Relaxed structures from a DFT study of Fe on Al's site at the As core of the 90° Shockley partial in AlAs (F-43m)

They can include metastable forms and reference structures, such as a clean host or a free molecule. Learned potentials proposed many of the starting structures, and made any amorphous part.

The defect in the dipole's cell (Al287As288Fe, charge -3, net moment 4 μB), relaxed in r2SCAN:
576
Lattice="19.6482 -19.728 0.0167 22.0094 19.728 -0.0284 0 0 16.0645" pbc="T T T"
Al 22.721 -16.026 0.012
Al 17.995 -12.743 0.01
As 10.982 -10.273 0.01
As 17.976 -10.275 0.007
Al 20.299 -9.454 0.007
As 20.341 -6.992 0.009
As 27.227 -7.003 0.007
Al 22.662 -6.16 0.006
Al 29.536 -6.205 0.021
Al 8.611 -6.126 0.012
As 29.583 -3.764 0.022
As 36.276 -3.787 -0.006
As 8.519 -3.668 0.015
As 22.784 -3.703 0.011
Al 3.814 -2.864 0.005
Al 18.214 -2.876 0.005
Al 25.108 -2.86 -0.004
As 18.579 -0.433 -0.002
As 25.429 -0.414 0.002
Al 1.103 0.413 0.01
Al 7.931 0.404 0.037
As 28.195 2.83 0.002
As 35.466 2.831 0.006
As 21.197 2.869 0.001
Al 23.533 3.702 0
Al 37.778 3.691 -0.011
Al 16.69 3.752 0.001
As 30.642 6.083 0.016
As 16.757 6.193 0.004
As 23.639 6.166 0
Al 19.054 7 -0.001
Al 25.972 6.983 0.004
Al 32.974 6.955 -0.016
As 19.069 9.451 -0.002
As 26.001 9.451 -0.004
Al 14.459 10.227 0.016
Al 21.37 10.281 -0.01
Al 28.331 10.273 0.001
As 14.432 12.666 0.047
As 21.326 12.737 -0.02
As 28.302 12.742 -0.012
Al 16.718 13.503 -0.007
Al 23.631 13.567 -0.019
Al 18.879 16.834 -0.018
As 3.445 -0.416 0.069
Al 30.604 3.574 0.054
Al 31.891 -3.024 0.171
Al 13.976 0.614 0.255
As 32.399 -0.64 0.605
Al 11.652 0.606 1.361
As 34.675 -0.556 1.81
As 12.259 -3.578 1.859
As 10.967 2.932 1.922
As 16.969 -16.856 2.018
Al 19.271 -16.026 2.019
As 19.17 -13.563 2.015
As 26.064 -13.524 1.991
Al 14.465 -12.772 2.017
Al 21.478 -12.74 2.015
As 14.472 -10.283 2.01
As 21.451 -10.28 2.013
As 28.338 -10.275 1.998
Al 16.808 -9.455 2.017
Al 30.655 -9.516 2.008
Al 9.827 -9.405 2.024
Al 23.757 -9.446 2.014
As 30.647 -7.09 2.012
As 16.855 -6.983 2.023
As 23.79 -6.991 2.014
As 9.841 -6.908 2.018
Al 19.194 -6.165 2.019
Al 26.102 -6.175 2.01
Al 12.192 -6.065 1.951
As 5.035 -3.67 2.022
As 19.326 -3.703 2.028
As 26.191 -3.72 2.009
Al 35.138 -2.966 2
Al 21.667 -2.865 2.017
Al 28.504 -2.917 2.015
Al 14.704 -2.821 1.989
As 28.763 -0.459 1.953
As 21.972 -0.412 2.024
Al 17.546 0.401 2.039
Al 24.312 0.431 1.993
Al 39.343 0.411 2.008
As 4.223 2.87 1.999
As 17.769 2.861 2.009
As 24.678 2.88 2.015
Al 34.194 3.586 2.013
Al 20.073 3.698 2.014
Al 27.055 3.678 2.011
Al 6.485 3.756 1.964
Al 13.234 3.795 1.972
As 34.133 6.093 1.984
As 13.295 6.23 2.004
As 20.181 6.159 2.008
As 27.135 6.153 2.015
Al 29.49 6.944 2.028
Al 8.713 7.015 1.958
Al 15.606 6.985 2.01
Al 22.492 6.994 2.008
As 15.615 9.425 2.017
As 29.515 9.44 2.009
As 22.525 9.457 2.002
Al 17.91 10.253 2.007
Al 24.842 10.288 2.003
As 17.873 12.7 2.002
As 24.813 12.753 1.994
Al 20.161 13.543 1.992
Al 27.133 13.593 1.997
As 20.053 15.992 1.977
Al 22.33 16.846 1.979
As 22.022 19.3 1.988
Al 32.941 -6.296 2.097
Al 7.358 -2.791 2.057
As 15.27 -0.425 2.067
Al 4.646 0.423 2.054
As 31.753 2.759 2.105
As 32.899 -3.872 2.203
As 7.029 -0.341 2.179
Al 31.042 0.369 2.355
As 11.795 -0.389 3.678
Fe 35.791 0.424 3.784
Al 11.202 -2.761 3.929
As 38.145 -0.449 3.935
Al 27.704 0.403 3.939
As 20.44 -16.856 4.024
Al 22.735 -16.027 4.028
As 15.674 -13.572 4.017
As 22.628 -13.569 4.022
Al 17.994 -12.747 4.02
Al 24.925 -12.741 4.016
As 10.988 -10.272 4.028
As 17.979 -10.28 4.02
As 24.885 -10.29 4.019
Al 20.3 -9.458 4.021
Al 27.19 -9.489 4.01
Al 13.314 -9.406 4.011
As 27.188 -7.053 4.018
As 20.345 -6.996 4.022
As 13.337 -6.912 3.993
Al 29.507 -6.331 4.019
Al 22.663 -6.161 4.021
Al 15.698 -6.127 4.029
Al 8.685 -6.008 4.03
As 29.49 -3.918 4.005
As 36.294 -3.764 4.012
As 15.801 -3.659 4.042
As 22.787 -3.704 4.023
As 8.715 -3.49 4.037
Al 3.796 -2.874 4.023
Al 18.185 -2.858 4.035
Al 25.11 -2.875 4.016
As 3.458 -0.422 4.02
As 25.387 -0.42 4.012
Al 1.135 0.416 4.005
Al 14.092 0.389 4.043
As 28.207 2.838 4.04
As 35.423 2.85 3.981
As 14.323 2.862 3.967
As 21.202 2.874 4.025
As 7.561 3.014 3.999
Al 16.624 3.679 4.008
Al 23.534 3.712 4.02
Al 37.745 3.678 3.978
Al 9.862 3.785 3.952
As 16.725 6.135 4.014
As 9.856 6.23 3.961
As 23.647 6.178 4.017
Al 12.156 7.017 4.008
Al 19.029 6.967 4.015
Al 25.98 7.002 4.016
Al 32.987 6.958 4.005
As 12.151 9.45 4.015
As 19.058 9.422 4.01
As 26.023 9.477 4.01
Al 14.469 10.206 4.032
Al 21.359 10.265 4.011
Al 28.356 10.318 4.009
As 21.321 12.721 4.002
As 28.362 12.808 4.001
Al 16.725 13.519 4.01
Al 23.624 13.556 4.001
As 23.507 16.012 3.991
Al 18.9 16.855 3.975
As 18.558 -0.415 4.098
Al 20.894 0.42 4.058
Al 30.633 3.6 4.111
As 30.647 6.098 4.059
As 14.458 12.634 4.059
Al 31.715 -3.05 4.201
Al 8.046 0.615 4.274
As 31.202 -0.629 4.7
Al 10.365 0.604 5.383
As 28.924 -0.61 5.806
As 34.901 -0.477 5.824
Al 39.309 0.399 5.92
As 10.977 2.937 5.939
As 16.948 -16.865 6.011
Al 19.259 -16.036 6.027
As 19.162 -13.57 6.03
As 26.061 -13.523 6.04
Al 14.506 -12.731 6.023
Al 21.472 -12.748 6.032
As 14.492 -10.253 6.016
As 21.445 -10.286 6.031
As 28.339 -10.275 6.021
Al 23.752 -9.454 6.025
Al 30.651 -9.497 6.043
Al 9.829 -9.403 6.035
Al 16.825 -9.444 6.027
As 30.644 -7.065 6.05
As 16.872 -6.98 6.024
As 23.781 -7.001 6.031
As 9.841 -6.908 6.035
Al 19.208 -6.163 6.031
Al 26.095 -6.203 6.03
Al 12.19 -6.063 6.022
As 26.171 -3.753 6.031
As 5.011 -3.702 6.024
As 19.345 -3.705 6.03
As 12.249 -3.574 6.025
Al 28.49 -3.028 6.01
Al 21.687 -2.866 6.037
Al 35.135 -2.921 6.002
Al 7.322 -2.809 6.03
As 22.033 -0.418 6.047
Al 24.357 0.435 6.038
As 4.213 2.875 6.027
As 17.742 2.861 6.027
As 24.677 2.888 6.032
Al 13.265 3.727 5.984
Al 20.06 3.691 6.029
Al 27.039 3.697 6.025
Al 34.282 3.696 6.001
Al 6.484 3.756 6.033
As 13.289 6.178 6.004
As 20.172 6.154 6.027
As 27.132 6.167 6.028
As 34.189 6.17 6.017
Al 8.714 7.01 5.982
Al 15.597 6.96 6.023
Al 22.487 6.987 6.025
Al 29.479 6.981 6.041
As 15.617 9.4 6.032
As 22.52 9.449 6.021
As 29.51 9.466 6.023
Al 17.911 10.239 6.017
Al 24.838 10.276 6.019
As 17.881 12.685 6.006
As 24.803 12.738 6.01
Al 20.162 13.549 6.008
Al 27.122 13.569 6.006
As 20.052 16.003 5.989
Al 22.331 16.855 5.997
As 22.026 19.312 5.983
Al 32.953 -6.302 6.073
As 32.925 -3.874 6.123
Al 14.664 -2.797 6.07
As 6.753 -0.409 6.106
Al 4.478 0.413 6.068
Al 17.373 0.414 6.092
As 31.953 2.817 6.118
As 14.986 -0.35 6.195
Al 32.674 0.421 6.337
As 10.223 -0.405 7.684
Al 35.955 0.366 7.83
Al 10.838 -2.785 7.939
As 20.425 -16.856 8.041
Al 22.721 -16.026 8.046
As 15.674 -13.57 8.036
As 22.629 -13.562 8.041
Al 17.997 -12.744 8.04
Al 24.918 -12.697 8.034
As 10.989 -10.261 8.049
As 17.979 -10.275 8.04
As 24.898 -10.248 8.036
Al 20.302 -9.452 8.041
Al 13.325 -9.431 8.03
Al 27.21 -9.446 8.029
As 13.37 -6.954 8.009
As 20.348 -6.988 8.043
As 27.235 -6.995 8.04
Al 15.721 -6.15 8.036
Al 22.672 -6.156 8.044
Al 8.611 -6.126 8.048
As 36.288 -3.803 7.991
As 15.857 -3.693 8.034
As 22.81 -3.694 8.045
Al 3.814 -2.864 8.043
Al 18.221 -2.871 8.044
Al 25.144 -2.86 8.046
As 18.591 -0.429 8.041
As 25.573 -0.415 7.978
As 38.28 -0.437 7.97
Al 20.918 0.418 8.044
Al 27.972 0.409 7.972
As 35.463 2.818 8.007
As 7.626 2.88 8.014
As 21.199 2.873 8.039
As 28.249 2.86 8.006
As 14.402 3.014 8.019
Al 23.535 3.705 8.043
Al 37.781 3.683 8.004
Al 9.88 3.769 7.954
Al 16.688 3.755 8.037
As 30.651 6.123 8.041
As 9.851 6.212 7.986
As 16.755 6.195 8.039
As 23.639 6.168 8.037
Al 12.158 6.99 8.014
Al 19.051 7.004 8.035
Al 25.974 6.98 8.042
Al 32.989 6.971 8.026
As 12.151 9.427 8.027
As 26.002 9.448 8.032
As 19.067 9.454 8.034
Al 14.465 10.197 8.038
Al 21.368 10.283 8.028
Al 28.33 10.275 8.037
As 21.325 12.739 8.022
As 28.301 12.743 8.023
Al 16.726 13.486 8.009
Al 23.63 13.568 8.019
As 23.516 16.025 8.01
Al 18.886 16.83 7.994
Al 29.549 -6.203 8.056
As 8.519 -3.668 8.051
As 29.613 -3.746 8.053
As 3.443 -0.416 8.11
Al 1.101 0.413 8.054
Al 7.931 0.404 8.073
Al 30.651 3.633 8.076
As 14.449 12.626 8.055
Al 31.943 -3.024 8.18
Al 13.972 0.616 8.291
As 32.496 -0.62 8.564
Al 11.651 0.607 9.395
As 34.791 -0.625 9.727
As 12.26 -3.577 9.893
As 16.962 -16.855 10.042
As 19.167 -13.563 10.048
As 26.063 -13.521 10.026
Al 14.471 -12.777 10.046
Al 21.478 -12.738 10.048
As 14.476 -10.286 10.043
As 21.455 -10.276 10.047
As 28.334 -10.27 10.034
Al 16.812 -9.455 10.05
Al 30.646 -9.501 10.049
Al 23.763 -9.439 10.048
As 23.805 -6.983 10.049
Al 26.118 -6.158 10.05
Al 12.193 -6.064 9.985
Al 35.147 -3.05 10.011
Al 14.704 -2.819 10.022
As 22.058 -0.411 10.044
As 28.869 -0.444 10.045
Al 24.438 0.413 10.026
Al 39.297 0.412 10.018
As 4.223 2.871 10.033
As 10.966 2.933 9.956
As 17.769 2.866 10.044
As 24.706 2.871 10.037
Al 34.18 3.56 10.021
Al 20.073 3.703 10.049
Al 6.484 3.759 9.998
Al 13.232 3.796 10.006
As 27.147 6.138 10.042
As 34.147 6.074 10.021
As 13.295 6.23 10.039
As 20.179 6.163 10.043
Al 8.711 7.02 9.993
Al 15.605 6.987 10.046
Al 22.492 6.996 10.044
As 29.517 9.442 10.044
As 22.524 9.459 10.038
Al 17.906 10.259 10.042
Al 24.842 10.287 10.038
As 17.864 12.708 10.039
As 24.811 12.753 10.03
Al 20.151 13.553 10.028
Al 27.132 13.592 10.033
As 20.033 16.007 10.016
Al 22.316 16.849 10.014
As 21.984 19.303 10.021
Al 19.27 -16.026 10.05
Al 9.83 -9.404 10.063
As 30.635 -7.072 10.062
As 16.862 -6.981 10.056
As 9.843 -6.907 10.053
Al 32.951 -6.35 10.094
Al 19.202 -6.161 10.053
As 5.033 -3.671 10.059
As 19.346 -3.698 10.06
As 26.234 -3.702 10.053
Al 21.694 -2.859 10.055
Al 28.559 -2.896 10.076
Al 7.357 -2.79 10.092
As 15.27 -0.424 10.1
Al 4.643 0.424 10.092
Al 17.546 0.405 10.072
As 31.754 2.799 10.111
Al 27.083 3.656 10.055
Al 29.495 6.948 10.068
As 15.613 9.426 10.056
As 32.922 -3.953 10.175
As 7.026 -0.341 10.215
Al 31.165 0.385 10.321
As 11.794 -0.389 11.71
Al 35.609 0.331 11.923
Al 24.929 -12.728 12.05
Al 27.203 -9.454 12.047
Al 13.314 -9.412 12.044
As 13.339 -6.917 12.025
Al 11.202 -2.761 11.961
As 38.083 -0.421 11.964
Al 1.112 0.417 12.036
As 35.411 2.808 12.019
As 14.323 2.863 11.999
As 21.213 2.871 12.049
As 7.562 3.016 12.031
Al 16.623 3.684 12.042
Al 23.55 3.7 12.047
Al 37.749 3.656 12.015
Al 9.862 3.788 11.985
As 9.857 6.233 11.994
As 23.653 6.168 12.044
Al 32.99 6.939 12.041
Al 12.154 7.023 12.041
Al 19.027 6.973 12.049
Al 25.987 6.992 12.045
As 19.053 9.429 12.046
As 12.15 9.456 12.048
As 26.025 9.469 12.039
Al 21.355 10.27 12.044
Al 28.358 10.313 12.045
As 21.313 12.729 12.036
As 28.363 12.804 12.034
Al 23.618 13.559 12.034
As 23.496 16.016 12.024
Al 18.862 16.866 12.012
As 20.438 -16.852 12.056
Al 22.736 -16.022 12.06
As 15.661 -13.594 12.051
As 22.631 -13.562 12.055
Al 17.986 -12.758 12.054
As 10.991 -10.285 12.061
As 17.977 -10.289 12.053
As 24.898 -10.273 12.053
Al 20.3 -9.459 12.054
As 20.353 -6.996 12.055
As 27.219 -7.011 12.058
Al 22.674 -6.154 12.057
Al 29.526 -6.217 12.069
Al 15.699 -6.128 12.06
Al 8.684 -6.009 12.063
As 29.564 -3.787 12.093
As 36.265 -3.76 12.07
As 15.804 -3.66 12.071
As 22.816 -3.698 12.057
As 8.716 -3.491 12.07
Al 3.789 -2.873 12.055
Al 18.191 -2.857 12.06
Al 25.148 -2.858 12.072
As 32.281 -0.623 12.131
As 3.441 -0.42 12.051
As 18.577 -0.415 12.117
As 25.504 -0.415 12.059
Al 14.091 0.39 12.073
Al 20.922 0.415 12.065
As 28.222 2.827 12.082
Al 30.627 3.59 12.149
As 16.723 6.142 12.052
As 30.651 6.092 12.092
Al 14.466 10.215 12.071
As 14.444 12.641 12.099
Al 16.71 13.52 12.052
Al 31.847 -2.964 12.151
Al 27.89 0.352 12.172
Al 8.048 0.617 12.306
Al 10.366 0.606 13.415
As 14.484 -10.272 14.048
Al 24.36 0.42 14.048
Al 39.268 0.401 13.979
As 10.979 2.939 13.97
Al 13.267 3.729 14.015
As 34.178 6.116 14.048
As 13.291 6.18 14.034
Al 8.716 7.017 14.013
As 22.521 9.446 14.047
Al 24.839 10.273 14.046
As 17.87 12.696 14.05
As 24.803 12.736 14.038
Al 20.151 13.56 14.041
Al 27.121 13.569 14.036
As 20.031 16.018 14.023
Al 22.316 16.858 14.029
As 21.996 19.315 14.012
As 16.942 -16.863 14.055
Al 19.257 -16.037 14.061
As 19.16 -13.57 14.064
As 26.063 -13.519 14.071
Al 14.49 -12.754 14.06
Al 21.473 -12.744 14.064
As 21.45 -10.281 14.063
As 28.341 -10.267 14.052
Al 16.818 -9.454 14.059
Al 30.649 -9.478 14.07
Al 9.828 -9.409 14.064
Al 23.758 -9.441 14.057
As 16.867 -6.988 14.054
As 23.798 -6.986 14.065
As 30.644 -7.046 14.079
As 9.841 -6.912 14.065
Al 32.945 -6.263 14.118
Al 19.204 -6.167 14.059
Al 26.112 -6.159 14.066
Al 12.19 -6.066 14.052
As 5.011 -3.703 14.052
As 19.342 -3.709 14.056
As 26.231 -3.712 14.078
As 12.25 -3.576 14.055
Al 21.684 -2.87 14.058
Al 35.123 -2.901 14.078
Al 7.321 -2.808 14.06
Al 14.665 -2.798 14.097
Al 28.531 -2.808 14.086
As 29.118 -0.457 14.102
As 34.865 -0.453 14.077
As 6.751 -0.409 14.134
As 22.03 -0.423 14.062
Al 4.477 0.414 14.093
Al 17.378 0.412 14.109
As 4.214 2.877 14.057
As 17.745 2.86 14.054
As 24.683 2.877 14.06
Al 34.231 3.623 14.068
Al 20.065 3.687 14.052
Al 27.049 3.691 14.067
Al 6.485 3.76 14.064
As 20.175 6.151 14.054
As 27.132 6.164 14.06
Al 15.595 6.972 14.06
Al 22.491 6.983 14.051
Al 29.481 6.966 14.079
As 15.611 9.415 14.075
As 29.512 9.455 14.057
Al 17.907 10.248 14.054
As 32.906 -3.842 14.169
As 14.99 -0.351 14.221
As 31.897 2.753 14.157
Al 32.426 0.298 14.32
As 10.224 -0.405 15.713
Al 27.798 0.363 15.932
As 13.365 -6.961 16.039
Al 10.838 -2.786 15.968
Al 35.967 0.382 16.032
As 7.627 2.881 16.043
As 14.404 3.012 16.05
Al 9.881 3.771 15.985
As 9.854 6.214 16.015
Al 12.16 6.991 16.041
As 12.154 9.428 16.048
As 23.517 16.024 16.033
As 20.425 -16.856 16.072
As 15.674 -13.565 16.073
As 22.629 -13.563 16.072
Al 24.917 -12.699 16.065
As 24.896 -10.251 16.067
Al 13.318 -9.44 16.059
Al 27.207 -9.449 16.059
Al 15.716 -6.155 16.065
As 15.851 -3.697 16.062
As 38.287 -0.435 16.051
Al 20.901 0.416 16.055
